## clean In₂O₃(111), bixbyite (D5_3) structure, ligand transfer O* + SOF2 → O-SOF* + F*, which hands F to a top In atom (originally bonded to 5 O), surface unit cell of 1.78 nm²
rev-vdW-DF2//r2SCAN+rVV10 results
remark: not checked against measurements; a halogen has also taken the site of a surface O
energy change of reaction from isolated reactants to product, best site found: -1.80 eV

## reaction Ni(tmeda)Cl2* + SiH3* → Ni(tmeda)Cl* + SiH3Cl* on Ni/Si-terminated NiSi(010) (axes b < a < c), tmeda: tetramethylethylenediamine
rev-vdW-DF2 results
remark: this method puts whole depositions too far uphill; a pose with a barely broken bond is lower
ΔE_r (each adsorbed species calculated separately): -0.20 eV

## amorphous ZnSnO3, reaction Zn-O + H2 → Zn-H + H-O of one molecule with one Zn-O bond, mean over 3 typical bonds
rev-vdW-DF2 on r2SCAN+rVV10 geometries results
remark: the same calculation in r2SCAN+rVV10 missed its lab check on reaction energies; a learned potential made the glass; the search is unsure in glasses with a metal; reducing the cations instead may be far more favourable; at some sites the attacked bond doesn't fully break; at some sites the energy may include a settling of the glass
ΔE_rxn (vs. free molecule + empty glass, negative = favourable): 1.22 eV

## decomposition SiI₂N(CH₃)₂* → N(CH₃)₂* + SiI₂* on Si/Ti-terminated C54-structured TiSi₂(131) (axes a < b < c)
r2SCAN+rVV10//rev-vdW-DF2 results
remark: not checked against measurements; an adsorbate has partly split
ΔE_r (each adsorbed species calculated separately): 0.22 eV

## reaction Hf(NH2)CpCl3* → Hf(HCl)Cp(NH)Cl2* on Hf/N-terminated HfN(100)
r2SCAN+rVV10//rev-vdW-DF2 results
remark: this method puts whole depositions too far uphill; an adsorbate's ring lies on the surface, and has nearly left its metal
ΔE_r (each adsorbed species calculated separately): 1.70 eV

## Si(111), with one H on each top Si atom, etch step (*Si)2SiI2 + HI(g) → (*Si)SiI3 + *SiH (HI breaking the Si-Si back bond; once the site has reacted with 1 HI), 1.15 nm² cell
HSE06-D3(BJ)//r2SCAN+rVV10 results
remark: not checked against measurements; other bonds change too
relative energy of the product (separated reactants = 0): 1.34 eV

## non-crystalline Y₂O₃, reaction Y-O + H2 → Y-H + H-O of one molecule with one Y-O bond, minimum from a search over such bonds
PBE0-D3(BJ) on r2SCAN+rVV10 geometries results
remark: the same calculation in r2SCAN+rVV10 missed its lab check on reaction energies; a learned potential made the glass; the search is unsure in glasses with a metal; the attacked bond doesn't fully break
ΔE_rxn (vs. free molecule + empty glass, negative = favourable): -0.27 eV

## hydrogenated amorphous Si network (H₁₂Si₁₀₈) in which 10% of the atoms are H, reaction Si-H + H2S → Si-SH + H2 of one molecule with one Si-H bond, reacting bond 1.5 Å long, chosen for a low transition-state energy, attacked atom Si bonded to 1 H and 3 Si, leaving atom H bonded to 1 Si
r2SCAN on r2SCAN+rVV10 geometries results
remark: the same calculation in r2SCAN+rVV10 missed its lab check on reaction energies; a learned potential made the glass; some cells of the glass have a lower form
energy change on reaction (starting from the free gas and the empty glass, by-product lost to the gas phase, negative if energetically favoured): -0.03 eV